rev-vdW-DF2 run on O3* dissociation to O2* + O* on PF3/Ru(0001) with 2.9 PF3 species/nm², surface cell area 1.02 nm² (remark: this method missed its lab check on clean surfaces' barriers; an adsorbed state may be short-lived; no saddle was found on the path) finished: maximum energy along the proposed path relative to the separately adsorbed products = 6.48 eV
r²SCAN+rVV10//rev-vdW-DF2 run on Si3H8(ads) → SiH3SiH2(ads) + SiH3(ads) on the Si-terminated (111) surface of CoSi2 at a CH2CHCH2 precoverage of 6.3 nm⁻², surface cell area 1.12 nm² (remark: the same calculation in rev-vdW-DF2 missed its lab check on clean surfaces' barriers; the surface itself rearranges; the layer rearranges into a higher form than its reference, and a lower one may exist; the search may have missed a lower arrangement of the layer; no saddle, and the path may rise further) finished: maximum energy along the proposed path relative to the separately adsorbed products = 1.50 eV
r²SCAN+rVV10//rev-vdW-DF2 run on reaction Ru(CO)2* → Ru(CO)* + CO* on Ru/Si-terminated CsCl-type RuSi(110) precovered with 8.2 SiCl per nm², surface cell area 0.97 nm² (remark: the same calculation in rev-vdW-DF2 missed its lab check on clean surfaces' barriers; the layer rearranges into a higher form than its reference, and a lower one may exist; the layer rearranges into a lower form than its reference; the layer has a lower arrangement that the search missed; the barrier may be too high, as the path starts above the reactants' lowest state; the surface itself rearranges; the search may have missed a lower arrangement of the layer; the layer is metastable; no saddle was found on the path) finished: maximum energy along the proposed path relative to the separately adsorbed products = 3.62 eV